Computed values

Compound  Symmetry  System  Theory  Remark  Result
Hf2 Pd1 Si2  No. 12  -  r2SCAN  -  volume 16.6 Å³/atom
rock-salt NbC  -  shear strain of +1.12% between the [110] and [001] directions  MS2  doubtful: the differences between the cells may be largely numerical noise or rounding  density of states within about 0.2 eV of the Fermi level 0.351 states/eV per atom; mean Fermi velocity 8.356 10⁵ m/s
Se2 Si1  No. 164  biaxially strained by +0.75% in the (0001) plane  M06-SX  -  mean electron mass 0.31 m_e
In1 Pd2 Pt3  No. 70  biaxially strained by -1% in the (001) plane  PET-OMAD-S (machine-learned potential)  -  volume 15.3 Å³/atom